Simulation summary

We ran RPBE//rev-vdW-DF2 on the surface reaction Ru(CO)2_ads → Ru(CO)_ads + CO_ads on Ru(0001) with a N precoverage of 3.9 × 10¹⁴ atoms/cm² (1.02 nm² cell) (remark: the barrier may be too high, as the path starts above the reactants' lowest state; the search may have missed a lower arrangement of the layer) and found that its activation barrier from the adsorbed reactant is 0.79 eV, its reverse activation barrier from the separately adsorbed products is 0.52 eV and its energy of the transition state less that on the clean surface, both relative to the gas is 0.68 eV. We ran r2SCAN+rVV10//rev-vdW-DF2 on CH3NH* dissociation to CH3N* + H* on the CoSi(100) surface exposing both Co and Si (remark: the same calculation in rev-vdW-DF2 missed its lab check; the slab's lower magnetic state isn't used) and found that its activation barrier from the adsorbed reactant is 1.53 eV. We ran rev-vdW-DF2 on the reaction SiClF3* → SiF3* + Cl* on Ru/Si-terminated CsCl-type RuSi(110) (remark: this method missed its lab check) and found that its activation barrier from the adsorbed reactant is 0.59 eV and its energy of the transition state relative to the gas-phase reactant is 0.32 eV. We ran RPBE//rev-vdW-DF2 on the reaction I2* → 2 I* on Al-terminated γ-TiAl(110) (remark: the saddle is mainly another motion than the bond's breaking) and found that its activation barrier from the adsorbed reactant is 0.17 eV and its energy of the transition state relative to the gas-phase reactant is -0.73 eV. When the surface reaction CH2NH2_ads → CH2NH_ads + H_ads on tetragonal MoSi2(110) terminated by both Mo and Si atoms is calculated with rev-vdW-DF2 (remark: this method missed its lab check), the activation barrier from the adsorbed reactant is 1.06 eV. We ran RPBE//rev-vdW-DF2 on the reaction Al(CH3CH(CH2)CH3)(Cp)* → Al(CH3CH(CH2)CH3)* + (Cp)* on Al-terminated Al3Ti(110) (remark: the saddle has no imaginary mode on a rigid slab) and found that its activation barrier from the adsorbed reactant is 0.20 eV. When CH2CH(O)CHCH* → CH2CHO* + C2H2* on Mo(110) is calculated with rev-vdW-DF2 (remark: this method missed its lab check; the barrier may be too low, as DFT didn't follow the whole path), the activation barrier from the adsorbed reactant is 0.33 eV. When the splitting of surface-bound NH into adsorbed hydrogen and nitrogen atoms on Si-terminated TaSi2(10-12) is calculated with r2SCAN+rVV10//rev-vdW-DF2 (remark: the same calculation in rev-vdW-DF2 missed its lab check; the surface itself rearranges), the activation barrier from the adsorbed reactant is 1.57 eV. We ran optB88-vdW//rev-vdW-DF2 on the reaction CH2CH* → CH2* + CH* on Al/Rh-terminated RhAl(110) (remark: the same calculation in rev-vdW-DF2 missed its lab check; the saddle has no imaginary mode on a rigid slab) and found that its activation barrier from the adsorbed reactant is 1.56 eV. We ran rev-vdW-DF2 on the SiH2I2* → SiH2I* + I* step on the Ni-terminated δ-Ni2Si(100) slab (axes b < a < c) (remark: this method missed its lab check; an adsorbate has partly split; it probably has a faster way to split) and found that its activation barrier from the adsorbed reactant is 0.30 eV. When the reaction CHNH* → CH* + NH* on Co/Si-terminated CoSi2(110) is calculated with r2SCAN+rVV10//rev-vdW-DF2 (remark: the same calculation in rev-vdW-DF2 missed its lab check), the activation barrier from the adsorbed reactant is 0.93 eV. When CH3(ads) → CH2(ads) + H(ads) on the Rh(211) surface is calculated with optB88-vdW//rev-vdW-DF2 (remark: the same calculation in rev-vdW-DF2 missed its lab check), the activation barrier from the adsorbed reactant is 0.42 eV. When CHCHO(ads) → C2H2(ads) + O(ads) on the Co(0001) surface is calculated with optB88-vdW//rev-vdW-DF2 (remark: the same calculation in rev-vdW-DF2 missed its lab check), the activation barrier from the adsorbed reactant is 0.73 eV. We ran rev-vdW-DF2 on the reaction Ir(cyclo[CCH2CH2CHCHCH2CH2CH])(MeCp)* → Ir(MeCp)* + cyclo[CCH2CH2CHCHCH2CH2CH]* on Ir(211) (remark: this method missed its lab check) and found that its activation barrier from the adsorbed reactant is 0.05 eV. We ran r2SCAN+rVV10//rev-vdW-DF2 on the reaction SiH3Cl* → SiH2Cl* + H* on Cu(111) (remark: the same calculation in rev-vdW-DF2 missed its lab check) and found that its activation barrier from the adsorbed reactant is 0.03 eV and its energy of the transition state relative to the gas-phase reactant is -0.78 eV. When the surface reaction CH3NH_ads → CH3_ads + NH_ads at the Si/Ti-terminated (0001) surface of Ti5Si3 is calculated with rev-vdW-DF2 (remark: this method missed its lab check; the program warned about an electronic state), the activation barrier from the adsorbed reactant is 0.84 eV. We ran rev-vdW-DF2 on the reaction Ir(acac)* → Ir(CH3C(O)CHC(CH2)O)* + H* on Al/Ir-terminated IrAl(110) (acac: acetylacetonate) (remark: this method missed its lab check) and found that its activation barrier from the adsorbed reactant is 0.64 eV. We ran rev-vdW-DF2 on the reaction SiCl4* → SiCl3* + Cl* on Si-terminated PtSi(011) (axes b < a < c) precovered with 15.8 Si per nm² (1.58 nm² cell) (remark: this method missed its lab check on clean surfaces' barriers; the search may have missed a lower arrangement of the layer) and found that its activation barrier from the adsorbed reactant is 0.56 eV, its energy of the transition state relative to the gas-phase reactant is 0.12 eV and its energy of the transition state less that on the clean surface, both relative to the gas is -0.01 eV. When scission of surface-bound CHNH into surface-bound CH and NH on the Al termination of θ-CuAl2(001) is calculated with rev-vdW-DF2 (remark: this method missed its lab check), the activation barrier from the adsorbed reactant is 1.00 eV. We ran r2SCAN+rVV10//rev-vdW-DF2 on the reaction CCCC* → 2 C2* on Al-terminated RuAl(100) (remark: the same calculation in rev-vdW-DF2 missed its lab check) and found that its activation barrier from the adsorbed reactant is 0.36 eV. When the reaction cyclo[CCHCCHCH]* → CHCCHCHC* on N-terminated ε-TaN(10-11) is calculated with RPBE//rev-vdW-DF2, the activation barrier from the adsorbed reactant is 1.12 eV. We ran RPBE//rev-vdW-DF2 on the reaction CH3CH2CH* → CH3CH2C* + H* on Al/Sc-terminated Al3Sc(111) and found that its activation barrier from the adsorbed reactant is 1.29 eV. When SiClN(CH3)2(ads) → SiN(CH3)2(ads) + Cl(ads) on Si-terminated C54-phase TiSi2(111) is calculated with RPBE//rev-vdW-DF2, the activation barrier from the adsorbed reactant is 0.43 eV. We ran RPBE//rev-vdW-DF2 on dissociation of adsorbed SiClF into adsorbed SiCl and an adsorbed F atom on Si-terminated MnP-type RhSi(011) (axes b < a < c) and found that its activation barrier from the adsorbed reactant is 0.45 eV. When the reaction Ni(CO)4* → Ni(CO)3* + CO* on Ni/Si-terminated NiSi(111) precovered with 2.6 H per nm² (1.16 nm² cell) is calculated with r2SCAN+rVV10//rev-vdW-DF2 (remark: the same calculation in rev-vdW-DF2 missed its lab check on clean surfaces' barriers; an adsorbed state may be short-lived; only an estimate, as no saddle converged), the activation barrier from the adsorbed reactant is 0.04 eV. When the reaction ZrBr4* → ZrBr3* + Br* on Si-terminated ZrSi2(021) (axes c < a < b) is calculated with r2SCAN+rVV10//rev-vdW-DF2 (remark: the same calculation in rev-vdW-DF2 missed its lab check), the activation barrier from the adsorbed reactant is 0.23 eV and the energy of the transition state relative to the gas-phase reactant is -1.50 eV. When the reaction Ir(Me-amd)(CO)* → Ir(Me-amd)* + CO* on Si-terminated IrSi(011) (axes b < a < c) (Me-amd: N,N'-dimethylacetamidinate) is calculated with RPBE//rev-vdW-DF2, the activation barrier from the adsorbed reactant is 1.25 eV. We ran RPBE//rev-vdW-DF2 on CH3CH(C)NCHCNC* → CH3CH(C)NCHC* + CN* on Ni(111) and found that its activation barrier from the adsorbed reactant is 0.57 eV. When Ta(CH3CH(CH2)CH3)I4* → Ta(CH3C(CH2)CH3)I4* + H* on the Al-terminated Al3Ta(110) surface is calculated with RPBE//rev-vdW-DF2, the activation barrier from the adsorbed reactant is 1.43 eV. We ran RPBE//rev-vdW-DF2 on CHNH(ads) → CH(ads) + NH(ads) on NbSi2(10-12) with Si termination and found that its activation barrier from the adsorbed reactant is 0.72 eV. When the reaction Hf(NH2)I2* → Hf(NH)I2* + H* on Hf/N-terminated HfN(100) is calculated with rev-vdW-DF2 (remark: this method missed its lab check; the program warned about an electronic state; the barrier may be too low, as DFT didn't follow the whole path), the activation barrier from the adsorbed reactant is 0.63 eV. We ran rev-vdW-DF2 on the reaction TiCpCl* → TiCl* + (Cp)* on N/Ti-terminated TiN(100) (remark: this method missed its lab check) and found that its activation barrier from the adsorbed reactant is 2.13 eV.